Ba2YCu2InO7 (P4/mmm) by r2SCAN+U -> electrons per atom (filled shells, In 5s) 0.8, band centre from the valence band top (filled shells, In 5s) -4.46 eV, electrons per atom (filled shells, In 5p) 0.8, band centre from the valence band top (filled shells, In 5p) -2.40 eV, electrons per atom (filled shells, O 2p) 5.1, band centre from the valence band top (filled shells, O 2p) -2.24 eV
InAg4Y (F-43m, cubic) by r2SCAN -> electrons per atom (filled shells, Y 4d) 2.1, band centre from the Fermi level (filled shells, Y 4d) -2.54 eV, electrons per atom (filled shells, Ag 4d) 9.8, band centre from the Fermi level (filled shells, Ag 4d) -5.02 eV, electrons per atom (filled shells, In 5s) 1.3, band centre from the Fermi level (filled shells, In 5s) -5.63 eV
BaZn2Ge2 (P4/nmm) by r2SCAN -> electrons per atom (filled shells, Ba 5p) 6.0, band centre from the Fermi level (filled shells, Ba 5p) -13.48 eV, electrons per atom (filled shells, Zn 3d) 10, band centre from the Fermi level (filled shells, Zn 3d) -7.47 eV, electrons per atom (filled shells, Ge 4s) 1.7, band centre from the Fermi level (filled shells, Ge 4s) -8.26 eV
BiSn3Pd4La2 (P-4m2, tetragonal) by r2SCAN -> electrons per atom (filled shells, Sn 5s) 1.4, band centre from the Fermi level (filled shells, Sn 5s) -7.61 eV, electrons per atom (filled shells, Sn 5p) 2.8, band centre from the Fermi level (filled shells, Sn 5p) -2.76 eV, electrons per atom (filled shells, Bi 6s) 1.7, band centre from the Fermi level (filled shells, Bi 6s) -11.37 eV
RhPtS4 (C2/m, monoclinic) by r2SCAN+rVV10 -> electrons per atom (filled shells, Pt 5d) 8.2, band centre from the Fermi level (filled shells, Pt 5d) -4.22 eV, electrons per atom (filled shells, Rh 4d) 7.8, band centre from the Fermi level (filled shells, Rh 4d) -2.72 eV, electrons per atom (filled shells, S 3p) 4.3, band centre from the Fermi level (filled shells, S 3p) -3.63 eV
Fe2NiGa (I4/mmm) by r2SCAN -> electrons per atom (filled shells, Ga 4p) 2.7, band centre from the Fermi level (filled shells, Ga 4p) -4.00 eV
Ca2SnSbO6 (P21/m) by r2SCAN -> electrons per atom (filled shells, Sn 5s) 0.7, band centre from the Fermi level (filled shells, Sn 5s) -8.98 eV, electrons per atom (filled shells, Sn 5p) 0.9, band centre from the Fermi level (filled shells, Sn 5p) -6.65 eV, electrons per atom (filled shells, Sb 5s) 1.2, band centre from the Fermi level (filled shells, Sb 5s) -8.39 eV
ZnSc3C (Imma, orthorhombic) by r2SCAN -> electrons per atom (filled shells, Sc 3d) 1.9, band centre from the Fermi level (filled shells, Sc 3d) -1.54 eV, electrons per atom (filled shells, Zn 3d) 9.9, band centre from the Fermi level (filled shells, Zn 3d) -6.78 eV, electrons per atom (filled shells, C 2p) 3.6, band centre from the Fermi level (filled shells, C 2p) -2.28 eV
LaY2C6 (C2/m) by r2SCAN -> electrons per atom (filled shells, La 5d) 1.8, band centre from the Fermi level (filled shells, La 5d) -3.80 eV, electrons per atom (filled shells, La 4f) 0.2, band centre from the Fermi level (filled shells, La 4f) -2.66 eV, electrons per atom (filled shells, Y 4d) 1.7, band centre from the Fermi level (filled shells, Y 4d) -4.19 eV
In7Te (Fm-3m, cubic) by r2SCAN -> electrons per atom (filled shells, Te 5p) 4.1, band centre from the Fermi level (filled shells, Te 5p) -3.06 eV
V2In3F9 (R-3c, rhombohedral) by r2SCAN+U -> electrons per atom (filled shells, F 2p) 5.6, band centre from the valence band top (filled shells, F 2p) -4.72 eV
Zr3K2OF12 (R-3m, rhombohedral) by r2SCAN -> electrons per atom (filled shells, K 3p) 6.0, band centre from the valence band top (filled shells, K 3p) -9.33 eV, electrons per atom (filled shells, Zr 4d) 1.5, band centre from the valence band top (filled shells, Zr 4d) -3.07 eV, electrons per atom (filled shells, O 2p) 4.9, band centre from the valence band top (filled shells, O 2p) -0.90 eV
ScNaCl4 (Pbcn, orthorhombic) by r2SCAN+rVV10 -> electrons per atom (filled shells, Sc 3d) 1.5, electrons per atom (filled shells, Cl 3p) 5.5, band centre from the valence band top (filled shells, Cl 3p) -1.37 eV
NbFeO3F (P2_1/m, monoclinic) by r2SCAN+U -> electrons per atom (filled shells, Fe 3d) 6.1, band centre from the valence band top (filled shells, Fe 3d) -3.18 eV, electrons per atom (filled shells, Nb 4d) 2.5, band centre from the valence band top (filled shells, Nb 4d) -5.18 eV, electrons per atom (filled shells, O 2p) 4.9, band centre from the valence band top (filled shells, O 2p) -3.90 eV
LiFeVP2O8F2 (P1, triclinic) by r2SCAN+U -> electrons per atom (filled shells, Fe 3d) 5.6, band centre from the valence band top (filled shells, Fe 3d) -6.23 eV, electrons per atom (filled shells, V 3d) 2.9, band centre from the valence band top (filled shells, V 3d) -3.46 eV, electrons per atom (filled shells, P 3p) 1.0, band centre from the valence band top (filled shells, P 3p) -5.55 eV
Sn6AuPt (C2/m, monoclinic) by r2SCAN -> electrons per atom (filled shells, Pt 5d) 9.0, band centre from the Fermi level (filled shells, Pt 5d) -3.68 eV, electrons per atom (filled shells, Au 5d) 9.5, band centre from the Fermi level (filled shells, Au 5d) -5.28 eV, electrons per atom (filled shells, Sn 5s) 1.6, band centre from the Fermi level (filled shells, Sn 5s) -6.96 eV
K3MgCl5 (I4/mcm) by r2SCAN+rVV10 -> electrons per atom (filled shells, K 3p) 6.0, band centre from the valence band top (filled shells, K 3p) -11.76 eV, electrons per atom (filled shells, Cl 3p) 5.8, band centre from the valence band top (filled shells, Cl 3p) -1.63 eV
Al6Ga2Ag (C2/c, monoclinic) by r2SCAN -> electrons per atom (filled shells, Ag 4d) 9.7, band centre from the Fermi level (filled shells, Ag 4d) -5.97 eV, electrons per atom (filled shells, Ga 4s) 1.1, band centre from the Fermi level (filled shells, Ga 4s) -6.07 eV, electrons per atom (filled shells, Ga 4p) 2.1, band centre from the Fermi level (filled shells, Ga 4p) -4.24 eV
BiSn2Au (Cmcm, orthorhombic) by r2SCAN+rVV10 -> electrons per atom (filled shells, Au 5d) 9.6, band centre from the Fermi level (filled shells, Au 5d) -5.27 eV, electrons per atom (filled shells, Sn 5s) 1.6, band centre from the Fermi level (filled shells, Sn 5s) -7.09 eV, electrons per atom (filled shells, Sn 5p) 2.5, band centre from the Fermi level (filled shells, Sn 5p) -3.46 eV
Ti3HfSb2As2 (P3m1, trigonal) by r2SCAN -> electrons per atom (filled shells, Sb 5p) 3.7, band centre from the Fermi level (filled shells, Sb 5p) -3.13 eV, electrons per atom (filled shells, As 4s) 1.5, band centre from the Fermi level (filled shells, As 4s) -12.03 eV, electrons per atom (filled shells, As 4p) 3.8, band centre from the Fermi level (filled shells, As 4p) -4.06 eV
ThAg2Tl2S4 (C2/m, monoclinic) by r2SCAN+rVV10 -> electrons per atom (filled shells, Tl 6s) 1.9, band centre from the valence band top (filled shells, Tl 6s) -4.31 eV, electrons per atom (filled shells, Tl 6p) 0.9, electrons per atom (filled shells, Ag 4d) 9.8, band centre from the valence band top (filled shells, Ag 4d) -3.60 eV, electrons per atom (filled shells, Th 6d) 2.3
ScSO4Cl (P4/nmm, tetragonal) by r2SCAN -> electrons per atom (filled shells, Sc 3d) 1.2, band centre from the valence band top (filled shells, Sc 3d) -3.04 eV, electrons per atom (filled shells, S 3p) 1.2, band centre from the valence band top (filled shells, S 3p) -6.33 eV, electrons per atom (filled shells, Cl 3p) 5.5, band centre from the valence band top (filled shells, Cl 3p) -0.96 eV
C24H27NO6 (P1) by r2SCAN+rVV10 -> electrons per atom (filled shells, N 2p) 3.6, band centre from the valence band top (filled shells, N 2p) -6.21 eV
Au5In2Ge2 (C2/m) by r2SCAN -> electrons per atom (filled shells, Au 5d) 9.6, band centre from the Fermi level (filled shells, Au 5d) -5.01 eV, electrons per atom (filled shells, In 5s) 1.3, band centre from the Fermi level (filled shells, In 5s) -5.71 eV, electrons per atom (filled shells, In 5p) 2.1, band centre from the Fermi level (filled shells, In 5p) -4.09 eV
TiCaAs (P4/nmm, tetragonal) by r2SCAN -> electrons per atom (filled shells, Ti 3d) 3.1, band centre from the Fermi level (filled shells, Ti 3d) -1.32 eV, electrons per atom (filled shells, As 4s) 1.7, band centre from the Fermi level (filled shells, As 4s) -11.45 eV, electrons per atom (filled shells, As 4p) 4.5, band centre from the Fermi level (filled shells, As 4p) -3.47 eV
ScIrCuAl (F-43m) by r2SCAN -> electrons per atom (filled shells, Al 3p) 2.5, band centre from the Fermi level (filled shells, Al 3p) -3.62 eV
IrNbTa2 (Ama2, orthorhombic) by r2SCAN -> electrons per atom (filled shells, Ta 5d) 4.0, band centre from the Fermi level (filled shells, Ta 5d) -2.59 eV, electrons per atom (filled shells, Nb 4d) 4.3, band centre from the Fermi level (filled shells, Nb 4d) -2.57 eV, electrons per atom (filled shells, Ir 5d) 7.8, band centre from the Fermi level (filled shells, Ir 5d) -3.70 eV
CoY2Ge3 (Pmm2, orthorhombic) by r2SCAN -> electrons per atom (filled shells, Y 4d) 2.1, band centre from the Fermi level (filled shells, Y 4d) -2.57 eV, electrons per atom (filled shells, Co 3d) 7.9, band centre from the Fermi level (filled shells, Co 3d) -1.97 eV, electrons per atom (filled shells, Ge 4s) 1.3, band centre from the Fermi level (filled shells, Ge 4s) -9.21 eV
L21 Rh2MnHf by r2SCAN -> electrons per atom (filled shells, Hf 5d) 2.9, band centre from the Fermi level (filled shells, Hf 5d) -3.50 eV, electrons per atom (filled shells, Mn 3d) 5.4, band centre from the Fermi level (filled shells, Mn 3d) -3.41 eV, electrons per atom (filled shells, Rh 4d) 8.4, band centre from the Fermi level (filled shells, Rh 4d) -3.29 eV
GaPt3Ni8 (Cm, monoclinic) by r2SCAN -> electrons per atom (filled shells, Ga 4p) 2.5, band centre from the Fermi level (filled shells, Ga 4p) -4.82 eV
Al6PdY (P4/mmm, tetragonal) by r2SCAN -> electrons per atom (filled shells, Y 4d) 2.1, band centre from the Fermi level (filled shells, Y 4d) -2.48 eV, electrons per atom (filled shells, Pd 4d) 9.3, band centre from the Fermi level (filled shells, Pd 4d) -4.76 eV, electrons per atom (filled shells, Al 3p) 2.2, band centre from the Fermi level (filled shells, Al 3p) -3.61 eV
InAu2Ge (R-3m, rhombohedral) by r2SCAN -> electrons per atom (filled shells, Au 5d) 9.6, band centre from the Fermi level (filled shells, Au 5d) -4.88 eV, electrons per atom (filled shells, In 5s) 1.4, band centre from the Fermi level (filled shells, In 5s) -5.20 eV, electrons per atom (filled shells, In 5p) 1.8, band centre from the Fermi level (filled shells, In 5p) -3.75 eV